Simulation summary

We ran the Boltzmann equation for a metal (r2SCAN, scaled by Ziman's formula, with PBEsol's spin-orbit correction) on Hf2TiN [Immm] and found that its phonon-limited resistivity at 77 K from the Ziman formula (r2SCAN, including any spin-orbit correction) is 4.11 micro-ohm cm.

When P1 S1 Ta1 W1 [Pmm2] (spin-orbit: if heavy) is calculated with the Boltzmann equation for a metal (r2SCAN, scaled by Ziman's formula, with PBEsol's spin-orbit correction), the phonon-limited resistivity at 77 K from the Ziman formula (r2SCAN, including any spin-orbit correction) is 3.31 micro-ohm cm.

We ran the Boltzmann equation for a metal (r2SCAN, scaled by Ziman's formula, with PBEsol's spin-orbit correction) on Hg1 Pt1 [P4/mmm] and found that its phonon-limited resistivity at 77 K from the Ziman formula (r2SCAN, including any spin-orbit correction) is 1.19 micro-ohm cm.

We ran the Boltzmann equation for a metal (r2SCAN, scaled by Ziman's formula, with PBEsol's spin-orbit correction) on Au2 Lu3 Pd7 [P4/mmm] (spin-orbit: if heavy) and found that its phonon-limited resistivity at 77 K from the Ziman formula (r2SCAN, including any spin-orbit correction) is 0.89 micro-ohm cm.